As measured, Hf0.5Ti0.5O2 (orthorhombic, Pbcn) has an optical gap of 3.42 eV (film, as deposited, indirect allowed transition, XPS Hf:Ti 0.48:0.52, optical absorption).
Task: estimate the HSEsol result for ordered Hf₀.₅Ti₀.₅O₂ (space group I-4m2).
Answer: computed band gap 3.76 eV